DFT results

r²SCAN+rVV10 run on BiPb2Sr (P4/mmm) finished: formation energy = -0.5 eV per atom
r²SCAN+rVV10 run on MgNaSb (F-43m), H_i finished: binding energy of one added H atom = -1.21 eV, volume that one added H atom takes up = 12.4 Å³, change of the cell's net moment with one H atom added = 1 μB
DFT-r2SCAN run on Tl6Ti2Hf7 (P-3c1) finished: formation energy = 0.1 eV per atom
DFT (LDA) run on ThBaSbS (P4/nmm) finished: shear modulus = 33 GPa, Young's modulus = 86 GPa
r²SCAN+rVV10 run on TaInSe2 (P-6m2) finished: density = 8.07 g/cm³, energy above competing phases = -17 meV/atom, cohesive energy = 4.84 eV/atom, states at Fermi level = 0.36 per eV per atom
DFT-r2SCAN run on ZrTe2 (Pnma) finished: net magnetic moment = 0.0 μB per atom
DFT-r2SCAN run on ordered Hf0.5Zr0.5O2 (P-1) finished: density = 7.47 g/cm³, energy above competing phases = 35 meV/atom, cohesive energy = 7.64 eV/atom
DFT-r2SCAN run on AlCdCe3S7 (P6_3) finished: shear modulus = 27 GPa, Young's modulus = 68 GPa
r²SCAN, against HSE06's band edges run on δ-SrSiO3, N_O finished: defect's donor level, below the conduction-band bottom = 5.09 eV, depth of N's deepest level = 2.49 eV, defect's acceptor level, above the valence-band top = 2.49 eV
DFT-PBEsol run on CeB4 (P4/mbm) finished: shear modulus = 176 GPa, Young's modulus = 404 GPa
DFT-r2SCAN run on Ca2ZnGaAsO3 (P4/nmm) finished: net magnetic moment = 0.0 μB per atom
DFT-r2SCAN run on CoCaN (P4_2/mmc), neutral V_N, N-rich finished: formation energy = 4.0 eV
DFT-r2SCAN run on MoC (Immm), (001)-oriented surface finished: surface energy = 2.4 J/m²
r²SCAN+rVV10 run on Mg19Cs2Te20 (P-4m2) finished: net magnetic moment = 0.0 μB per atom
DFT-r2SCAN run on ordered Ta0.5Nb0.5N (Imm2), single copper impurity atom finished: heat of solution of Cu = 2.49 eV, heat of solution of Cu at saturation = 2.49 eV, change of volume by one atom of Cu = -1.8 Å³, excess of the heat at saturation over that from the element = 0.00 eV
r²SCAN+U run on Fe15In(CO3)16 (P-1) finished: density = 3.98 g/cm³, energy above competing phases = 21 meV/atom